Calculated properties

formula & symmetry & case & functional & mean atomic volume [Å3/atom] \\
\hline
Sc3ZrIr4BiSb3 & P-43m, cubic & - & r²SCAN & 21 \\
LaNiBi & P63/mmc, hexagonal & - & r²SCAN & 25 \\
C3Sb4 & C2/m & - & r2SCAN+rVV10 & 22 \\
Cu3NbTe4 & P-42m, tetragonal & - & r2SCAN+rVV10 & 26 \\
InHfSbS5 & P21/m, monoclinic & - & r2SCAN+rVV10 & 24 \\
K3SmSb2 & I-42d, tetragonal & - & HSEsol & 40 \\
Ge2Si & Imma, orthorhombic & - & r²SCAN & 22 \\
In2Mo3N6 & P63/mcm & no spin & r²SCAN & 11 \\
Ti12CrAl3 & P-6m2 & - & r²SCAN & 17 \\
Hf2Ni9Sn & P4/mmm & - & GGA-PBEsol & 12 \\
TmScMn2C2 & P-4m2, tetragonal & - & r²SCAN & 15 \\
LiBiS2 & Pnma & - & r2SCAN+rVV10 & 22 \\
InSnBSe5 & P1, triclinic & - & r2SCAN+rVV10 & 24 \\
PdTiS2 & P-1, triclinic & - & r2SCAN+rVV10 & 17 \\
Ga2GeTe4 & P212121 & - & r2SCAN+rVV10 & 30 \\
Ta5B3 & I4/mcm, tetragonal & - & r²SCAN & 13 \\